We ran PBEsol on the (001) surface of NiH (space group Fm-3m) (5.6 Å film) (remark: doubtful: it includes the strain energy of another functional's geometry) and found that its surface energy σ is 1.64 J/m².
When the hexagonal AgAs$_{2}$PtSr$_{2}$ (11$\bar{2}$0) surface (space group P$\bar{6}$m2, No. 187) (4.3 Å slab) is calculated with PBEsol, the surface energy σ is 0.87 J/m².
We ran PBEsol on the (110) surface of Co2NiGe (space group Fm-3m) (7.9 Å film) and found that its surface energy σ is 1.97 J/m².
When the tetragonal AsIn$_{3}$P$_{2}$ (110) surface (space group P4mm, No. 99) (5.6 Å slab) is calculated with PET-OMat-S (machine-learned potential), the surface energy σ is 0.28 J/m².
When the orthorhombic Cu$_{3}$Sn (100) surface (space group Pmmn, No. 59) (8.7 Å slab) is calculated with revPBE (remark: doubtful: it includes the strain energy of another functional's geometry), the surface energy σ is 0.69 J/m².
When the orthorhombic BaBiClO$_{2}$ (100) surface (space group Cmcm, No. 63) (8.7 Å slab) is calculated with PBE (remark: doubtful: it includes the strain energy of another functional's geometry), the surface energy σ is 0.89 J/m².
We ran PBEsol on the trigonal Co$_{2}$Mn (0001) surface (space group P$\bar{3}$m1, No. 164) (17.8 Å slab) (remark: doubtful) and found that its surface energy σ is 2.60 J/m².
We ran SevenNet-0 (machine-learned potential) on the (100) surface of Mn2AlB2 MAB phase (space group Cmmm) (5.7 Å film) and found that its surface energy σ is 2.55 J/m².
We ran MACE-MPA-0 (machine-learned potential) on the rhombohedral ordered Hf$_{0.5}$Zr$_{0.5}$Se$_{2}$ (11$\bar{2}$0) surface (space group R$\bar{3}$m, No. 166) (7.5 Å slab) and found that its surface energy σ is 0.38 J/m².
When the orthorhombic AlAs$_{4}$Ga$_{4}$P (100) surface (space group Imm2, No. 44) (6.0 Å slab) is calculated with PBEsol+D3 (remark: doubtful: it includes the strain energy of another functional's geometry), the surface energy σ is 1.00 J/m².
We ran PET-MAD-S 1.6 (machine-learned potential) on the C49-Si$_{2}$Ti (001) surface (8.9 Å slab) and found that its surface energy σ is 1.87 J/m².
When the rock-salt SSr (001) surface (11.8 Å slab) is calculated with PBE (remark: doubtful: it includes the strain energy of another functional's geometry), the surface energy σ is 0.35 J/m².
When the (11-20) surface of In5As3Sb2 (space group R3m) (4.4 Å film) is calculated with PBE+D3(BJ) (remark: doubtful: it includes the strain energy of another functional's geometry), the surface energy σ is 0.48 J/m².
When the tetragonal Ge$_{2}$NiPd$_{2}$Ru (100) surface (space group P4/nmm, No. 129) (5.5 Å slab) is calculated with PBE, the surface energy σ is 1.43 J/m².
When the β-NaFeO2-type MgN$_{2}$Si (010) surface (9.7 Å slab) is calculated with PBE+D3(BJ) (remark: doubtful: it includes the strain energy of another functional's geometry), the surface energy σ is 2.42 J/m².
When the L10 FeNi (110) surface (7.0 Å slab) is calculated with RPBE (remark: doubtful: it includes the strain energy of another functional's geometry), the surface energy σ is 2.06 J/m².
We ran PBEsol on the (11-20) surface of wurtzite ZnS (space group P63mc) (11.3 Å film) and found that its surface energy σ is 0.47 J/m².
We ran PBE on the (100) surface of TiPtSi2 (space group Pmn21) (7.1 Å film) and found that its surface energy σ is 1.28 J/m².
We ran PBEsol on the monoclinic AlPb (100) surface (space group C2/m, No. 12) (10.6 Å slab) and found that its surface energy σ is 0.56 J/m².
We ran PBEsol on the chalcopyrite AgInTe$_{2}$ (110) surface (9.1 Å slab) and found that its surface energy σ is 0.30 J/m².
When the monoclinic CSi$_{4}$ (110) surface (space group C2/m, No. 12) (9.5 Å slab) is calculated with PET-OMat-S (machine-learned potential), the surface energy σ is 1.00 J/m².
When the rock-salt CsF (110) surface (space group Fm$\bar{3}$m, No. 225) (12.8 Å slab) is calculated with PBEsol, the surface energy σ is 0.26 J/m².
When the orthorhombic O$_{2}$Si (010) surface (space group Pna2$_{1}$, No. 33) (14.1 Å slab) is calculated with Vashishta (force field), the surface energy σ is 0.30 J/m². As measured, O2Si (amorphous, fused silica) has a mean surface energy of 0.3 J/m² (approximate, solid-vapour).
We ran PBEsol on the orthorhombic ordered TaAs$_{0.5}$P$_{0.5}$ (100) surface (space group Imm2, No. 44) (8.4 Å slab) and found that its surface energy σ is 2.74 J/m².
We ran PBE on the orthorhombic Si$_{4}$TaW (010) surface (space group Cmmm, No. 65) (8.0 Å slab) and found that its surface energy σ is 2.17 J/m².
We ran PBEsol on the rhombohedral ordered Cd$_{0.2}$Zn$_{0.8}$Se (11$\bar{2}$0) surface (space group R3m, No. 160) (4.0 Å slab) and found that its surface energy σ is 0.31 J/m².
We ran PBE+D3 on the hexagonal La$_{2}$O$_{3}$ (0001) surface (18.1 Å slab) and found that its surface energy σ is 1.03 J/m².
When the NaCl-type HK (001) surface (22.4 Å slab) is calculated with PET-OMat-S+D3(BJ) (machine-learned potential), the surface energy σ is 0.22 J/m².
We ran PBE on the L12 Ir$_{3}$Ta (111) surface (6.8 Å slab) and found that its surface energy σ is 2.67 J/m².
We ran SevenNet-0 (machine-learned potential) on the (0001) surface of Ni3Sn (space group P63/mmc) (4.2 Å film) and found that its surface energy σ is 1.24 J/m².
When the m-O$_{2}$Zr (010) surface (10.5 Å slab) is calculated with PET-MAD-S 1.6 (machine-learned potential), the surface energy σ is 2.58 J/m². In the lab, O2Zr (monoclinic, P21/c) shows a mean surface energy of 3.4 J/m² (surface enthalpy, anhydrous surface, averaged over facets, calorimetry on nanoparticles).
We ran SevenNet-l3i5 (machine-learned potential) on the monoclinic AlBN$_{2}$ (010) surface (space group Cm, No. 8) (6.8 Å slab) and found that its surface energy σ is 1.46 J/m².